Calculated properties

amorphous indium gallium zinc oxide with an atomic ratio of In:Ga:Zn = 2:1:2, O atom (bonded to 2 In and 2 Zn; to 2 In and 1 Zn without the defect; 3.27 Å from the defect) at interstitial H (charge -1; as a hydroxyl; nearest metals Zn at 2.6 Å, Zn at 2.7 Å, In at 2.7 Å, Ga at 3.0 Å and Zn at 3.2 Å); HSE06 on r2SCAN geometries (remark: such values missed their lab check; a learned potential made the glass; it may ionize in a larger cell; metals trap two of the electrons, and in HSE06 such forms are almost never as stable as charge +1; includes a lasting rearrangement of the glass); ¹⁷O quadrupole coupling constant (C_Q): 2.67 MHz
gaseous W(CH3)3Cl3; ωB97X-D3(BJ); molecular dipole moment: 2.70 D
clean Co(0001), F atom (bonded to N; one of 3 alike) of intact adsorbed NF3, 1.19 nm⁻² coverage; r2SCAN ΔSCF on r2SCAN+rVV10 geometries (remark: its lab check passed, but had no case like this; at best metastable, as a reacted form is lower); binding energy of the F 1s photoemission line (zero at the Fermi level, calibrated using one measured line): 685.70 eV
clean Mo(110), band of the rock of CH3 bonded to Si (mixed with the rock of CH3 bonded to Mo and Si; the lower in wavenumber of 2 such; one mode per cell) at the reacting site before the step F* + SiMe3* → SiMe3F (earlier: SiMe3F dissociates at its bond to F), 1.1 nm² supercell; r2SCAN+rVV10 (remark: such values missed their lab check in r2SCAN+rVV10); ν̃_harm: 721 cm^-1; harmonic frequency with H replaced by D: 533 cm^-1
Si_Se point defect in suspended monolayer GaSe; r2SCAN+rVV10+SOC (remark: such values missed their lab check); transition level ε(0/-) measured from the VBM: 1.60 eV; transition level ε(0/-) measured down from the CBM: 0.97 eV; position of the 0/-1 defect transition level relative to E_vac: -4.46 eV; transition level ε(-/2-) measured from the VBM: 2.66 eV; transition level ε(-/2-) measured down from the CBM: -0.09 eV; position of the -1/-2 defect transition level relative to E_vac: -3.40 eV
In-Zn-O in the amorphous phase (In:Zn at. ratio 1:2), O atom (bonded to 1 In and 3 Zn; 2.95 Å from the defect) at interstitial H (charge +1; as a hydroxyl; nearest metals Zn at 2.2 Å, Zn at 2.5 Å, In at 2.6 Å, In at 2.6 Å and In at 2.8 Å); DFT (r2SCAN) (remark: not checked against measurements; a learned potential made the glass; without the cell's charged background, about 0.2 eV higher per unit of positive charge; with the core hole its sign may differ); initial-state ΔBE(O 1s) vs. the O mean in the defect-free film: 0.12 eV; initial-state O 1s core-level binding energy shift relative to the same atom in the defect-free structure: 0.03 eV
interface-adjacent O vacancy for o-Hf₀.₅Zr₀.₅O₂(100) on a-Al₂O₃, interface 1, depth 3.4 Å into a-Al₂O₃, 3 aluminum neighbors; hybrid DFT (HSE06) (remark: one site in one model; the defect moves or rebonds away from this site); total spin magnetic moment (q = +2): 0.00 μ_B; minimum Al–Al distance across the vacancy (q = +2): 2.91 Å
shorted metal-ferroelectric-metal structure of Pca2_1 Hf₀.₅Zr₀.₅O₂(001) with O-terminated RuO₂(100) as top and bottom electrodes, 8 cation planes thick, ordered alloy, rutile RuO2 strained to fit the film, abrupt single-domain model, polarization counted from cubic fluorite, with 1/2 O added and 1/2 H added for each outermost cation at its top interface; PBEsol on r2SCAN+rVV10 geometries (remark: not checked against measurements; sensitive to spin); average electron barrier of the two contacts, poled up minus poled down: 0.70 eV
an extra Sn atom in organosilicate glass (SiCOH) with one methyl group to three Si, charge 0, mean over cells; DD-PBE0 on r2SCAN geometries (remark: not checked against measurements; the glass is a bond-switching model; an electronic state is unsure); barrier for 10 Å migration out of its deepest site: 2.30 eV
cleavage by aqueous HF of the Ti–N bond in a Ti(OH)₃-NHTi(OH)₃ cluster modeling the oxidized surface of titanium nitride, pathway with the entering group first bound to the metal, at 1 M etchant with 3 more explicit waters; r2SCAN-D4/SMD//B3LYP-D4 (remark: this method missed its lab check; rough, as its top isn't a saddle; the metal has fewer neighbors than in many solids, so may react far more easily than its film; the metal may hold too few waters; ωB97M-V's barriers on metals are below measured ones; forms with a further bridge, which can be much lower, were left out); activation free energy at 25 °C (largest rise from the reactants or any earlier minimum): 22.6 kJ mol⁻¹; per-bond log10 TST rate (rate in s⁻¹) for 1 M etchant at T = 25 °C: 8.8
hydroxylated monoclinic HfO2(-111), with 2.3 terminal OH and 2.3 bridging OH per nm², surface Hf atom (bonded to 6 O, and to O of the adsorbate; 1.8 Å below the adsorbate-free surface's top heavy atom; one of 2 alike) beside the adsorbed product of the step O-Hf(OtBu)3* + H2O → O-Hf(OH)(OtBu)2* + tBuOH (earlier: Hf(OtBu)4 binds at O-H and loses OtBu as tBuOH), coverage 0.76 per nm²; HSE06 ΔSCF on r2SCAN+rVV10 geometries (remark: its lab check passed, but had no case like this; the product may have lower forms; less sure for a transition metal in a compound); Hf 4f7/2 BE shift from the substrate signal: 0.19 eV
surface reaction Si₂Cl₆(a) → 2 SiCl₃(a) on Si-terminated NbSi₂ (101̄2) precovered with 7.8 Cl per square nanometre, 1.53 nm² surface supercell; harmonic transition-state theory on rev-vdW-DF2 (remark: this method missed its lab check on clean surfaces' barriers; the surface itself rearranges; the layer rearranges into a lower form than its reference; counts from the reactant's rearranged layer; the top may be too high, as its layer is in a higher form than the reactant's; only an estimate, as no saddle converged; may be too fast, as any rise to the separated fragments isn't counted); log10 k_fwd (s⁻¹) at 200 °C: -30.3; log10 k_fwd (s⁻¹) at 300 °C: -22.5; log10 k_fwd (s⁻¹) at 400 °C: -17.0
a single Cr adatom on Os(0001); DFT (PBEsol) (remark: the same calculation in r2SCAN+rVV10 missed its lab check on metal adatoms; functionals disagree on its spin); E_ad, free-atom reference (negative for exothermic adsorption): -3.950 eV
GaP (gallium phosphide), Mg–Cd defect pair (Mg_{Ga}–Cd_{Ga}), charge -1, spin 1/2, about Cs symmetry, nucleus: P with 3 Ga at 2.33 to 2.35 Å and 1 Mg at 2.48 Å, 3.89 Å from the atom with the most spin; DD-PBE0 on HSE06 geometries (remark: the isotropic part lacks core polarization); ³¹P isotropic hyperfine interaction a_iso: 38.2 MHz; ³¹P anisotropic hyperfine coupling constant b (A∥ = a + 2b): 29.5 MHz
Pt(111), with a quarter layer of O in fcc hollows (2×2), surface O atom (bonded to H and Pt; 0.9 Å above the adsorbate-free surface's top heavy atom) beside the adsorbed product of the step Pt(MeCp)Me3 → C9H15Pt* + H* (Pt(MeCp)Me3 dissociates at a C-H bond of the ring's methyl), coverage 0.94 per nm²; r2SCAN+rVV10 (remark: the program warned about the relaxation's electronic state; the product may have lower forms); oxygen–hydrogen bond length: 0.97 Å; oxygen–platinum bond length: 2.00 Å
In-Zn-O in the amorphous phase (In:Zn at. ratio 1:1), O atom (bonded to 1 In and 3 Zn; 2.57 Å from the defect) at interstitial H (charge -1; as H on metal; nearest metals In at 1.8 Å, In at 1.9 Å, Zn at 2.9 Å, Zn at 3.0 Å and Zn at 3.2 Å); LAK on r2SCAN geometries (remark: such values missed their lab check; a learned potential made the glass; usually not the lowest form at this charge); ¹⁷O quadrupole coupling constant (C_Q): 2.70 MHz
the aqueous cleavage of the Ge-O bond of Ge(OH)3-OSiH3 (a cluster model of SiGe's oxide) by HF, 1 further explicit water, etchant at 1 mol/L, associative path; ωB97M-V/SMD//B3LYP-D4 (remark: this method missed its lab check; a structure keeps a stray imaginary mode); Gibbs free energy of the first intermediate (adduct) relative to the separated reactants at 25 °C: 4.9 kJ mol⁻¹
BN, boron recoil atom, hexagonal BN structure, bonded to 3 N, 192-atom cell at 0 K, at r2SCAN+rVV10's lattice, kicked about 3° off [10-10], 59° from pointing at a bonded neighbour, on a line that passes 0.1 Å from the N atom 2.9 Å ahead, one trajectory after a recoil of 67.5 eV; HSE06 on r2SCAN geometries (remark: not checked against measurements); trajectory's peak potential energy above that of the defect-free crystal: 47.96 eV
Ge, F–S defect pair (Fᵢ–S_{Ge}), ground-state structure at each charge state q; DD-r2SCAN; ΔV_rel (q = +1, E_F = E_V): 12.8 Å^3; relaxation volume in charge state +1 with the Fermi level at the conduction band minimum: 20.6 Å^3; ∂E^f/∂ε_biax, (001) plane, tensile ε > 0, q = +1, E_F = VBM: -77 meV/%; lowest slope of formation energy vs. tensile strain among defect orientations, uniaxial stress along [110], charge +1, Fermi level at the valence band maximum: -52 meV/%; strain coefficient of the formation energy (tension positive) for uniaxial loading along [110] with free lateral relaxation, most positive over orientations, charge +1, Fermi level at E_V: -24 meV/%
reaction H2* → 2 H* on Ru/Si-terminated CsCl-type RuSi(110) precovered with 14.4 Si per nm², 0.97 nm² surface supercell; optB88-vdW//rev-vdW-DF2 (remark: not checked against measurements; the surface itself rearranges); ΔE_rxn (species adsorbed separately): -0.56 eV
amorphous indium gallium zinc oxide with an atomic ratio of In:Ga:Zn = 3:1:2, In atom (bonded to 5 O; to 6 O without the defect; 2.46 Å from the defect) at an O vacancy (charge +2; the missing O was bonded to 4 In; nearest metals In at 2.3 Å, In at 2.4 Å, In at 2.5 Å, In at 2.6 Å and Ga at 3.5 Å); LAK on r2SCAN geometries (remark: such values missed their lab check, which had only other elements; a learned potential made the glass; the sign means little, as η is near 1); ¹¹⁵In nuclear quadrupole coupling constant (C_Q): -123 MHz
VN (vanadium nitride) [P6̄m2], substitutional Rh on the vanadium site (Rh_{V}); DFT (r2SCAN) (remark: not checked against measurements); Rh impurity formation energy, referenced to bulk Rh and bulk V: 4.71 eV
amorphous TiO₂ network, reaction Ti-O + HCl → Ti-Cl + H-O of one molecule with one Ti-O bond, single 1.92 Å bond picked for low TS energy, attacked Ti 5-fold coordinated by O, leaving O 3-fold coordinated by Ti with its other bonds at 101° and 131° to this one; r2SCAN+rVV10 (remark: barely checked against measurements; a learned potential made the glass; probably about 0.2 eV too low, to judge by coupled cluster on molecules; the search is unsure in glasses with a metal; the attacked bond doesn't fully break); ΔE‡ (relative to the separated gas molecule and glass): 0.30 eV
alpha-Al2O3 [R-3c], Hf on Al's site next to interstitial H, net spin 1 μB at charge +1 and 0 μB at charge 0; DD-r2SCAN (remark: one charge is never the lowest (negative U)); transition level ε(+/0) measured from the VBM: 4.22 eV; transition level ε(+/0) measured down from the CBM: 5.93 eV
amorphous In-Ga-Zn oxide (In:Ga:Zn = 5:1:6), O atom (bonded to 3 In; to 4 In without the defect; 2.95 Å from the defect) at interstitial H (charge -1; as H on metal; nearest metals In at 1.8 Å, In at 1.9 Å, In at 2.8 Å, Ga at 3.1 Å and In at 3.5 Å); HSE06 on r2SCAN geometries (remark: such values missed their lab check; a learned potential made the glass; usually not the lowest form at this charge; includes a lasting rearrangement of the glass); ¹⁷O quadrupole coupling constant (C_Q): 4.42 MHz
a bilayer of H-MoSeTe (Se-Mo-Te from the bottom) on H-MoSeTe (Te-Mo-Se from the bottom) in AbA CbC stacking, sites lettered from the bottom, anions in capitals; HSE06-D3(BJ) on r2SCAN+rVV10 geometries (remark: not checked against measurements; sensitive to the layer spacing, which this method didn't relax); total energy relative to the AbA BaB configuration: 4.71 meV per unit cell
gaseous ZnCl2(C2H4), name: dichloro(ethylene)zinc; G0W0@ωB97X-D3(BJ)//ωB97X-D3(BJ) (remark: not checked against measurements); ionisation energy of occupied level 8, counted from the highest, degenerate levels grouped: 16.2 eV; ionisation energy of occupied level 9, counted from the highest, degenerate levels grouped: 17.6 eV; ionisation energy of occupied level 10, counted from the highest, degenerate levels grouped: 18.1 eV; ionisation energy of occupied level 11, counted from the highest, degenerate levels grouped: 18.1 eV; ionisation energy of occupied level 12, counted from the highest, degenerate levels grouped: 21.0 eV; ionisation energy of occupied level 13, counted from the highest, degenerate levels grouped: 24.1 eV
clean Pd(111), surface Pd atom (bonded to H and 9 Pd; level with the adsorbate-free surface's top heavy atom; one of 3 alike) beside the adsorbed product of the step N2H4 → NHNH2* + H* (N2H4 dissociates at a bond to H), 0.95 nm⁻² coverage; RPBE ΔSCF on r2SCAN+rVV10 geometries (remark: the product may have lower forms); binding energy of the Pd 3d5/2 photoemission line (zero at the Fermi level, calibrated using one measured line): 335.02 eV; Pd 3d5/2 BE shift from the substrate signal: -0.07 eV
wurtzite-type Al₀.₆₇Sc₀.₃₃N(0001) capacitor with Ti-terminated TiN(111) electrodes at zero bias, 8 cation planes thick, ordered alloy with zigzag chains of the rarer cation, rock-salt TiN strained to fit the film, abrupt single-domain model, with 1/3 H added for each outermost cation at its top interface, polarized away from the top interface; PBEsol on r2SCAN+rVV10 geometries (remark: the same calculation in HSE06 missed its lab check; the electrode is strained by up to 5.6%); electron barrier Φ_e at the interface with negative bound polarization charge: 0.59 eV; n-type Schottky barrier with polarisation pointing towards the interface: 1.52 eV; depth of the valence-band maximum below the electrode Fermi level (P away from the interface): 2.35 eV; hole barrier height for polarization directed toward the interface: 1.42 eV
reactant complex (RC) of RuOF₄ + (CH₃)₂NNH₂ → RuO(CH₃N(CH₃)NH)F₃ + HF, a gas-phase protolysis, total electron spin 0; PBE0-D3(BJ)//ωB97X-D3(BJ) (remark: not checked against measurements); H(298 K) − ΣH(free reactants, 298 K): -118.9 kJ mol⁻¹
SiH₂Cl adsorbed on a silicon-terminated Mo₃Si(110) slab precovered with 8.9 chlorine atoms per nm², 1.35 nm² surface supercell; optB88-vdW//rev-vdW-DF2 (remark: the same calculation in rev-vdW-DF2 missed its lab check on clean surfaces); ΔE_f (vs. SiH₄(g), HCl(g), H₂(g)): -0.06 eV; shift in adsorption energy vs. the clean surface (positive if weaker): 1.87 eV
bixbyite In₂O₃, Zn–Ge defect pair (Zn_{In}–Ge_{In}), ground-state structure at each charge state q; DD-r2SCAN (remark: not checked against measurements); relaxation volume in charge state 0: -14.2 Å^3; lowest (most negative or least positive) strain derivative of the formation energy among defect orientations, (001) biaxial tension, q = 0: 143 meV/%; max. slope of formation energy vs. (001) biaxial tensile strain across orientational variants of the defect, charge 0: 174 meV/%; lowest slope of formation energy vs. tensile strain among defect orientations, uniaxial stress along [110], charge 0: 31 meV/%; maximum ∂E_form/∂ε over orientations, uniaxial tension along [110] with lateral relaxation, charge state 0: 89 meV/%